Within r²SCAN+rVV10, a 4-atom Ni cluster on β-Si3N4(10-10) with 4.5 NH2 and 4.5 NH per nm² (unreacted with the surface) (remark: this method missed its lab check; an atom lies within the surface; a lower flat form between the capping groups may have been missed) is found to have a heaped or upright form energy, taken relative to the flat-lying form of -0.56 eV.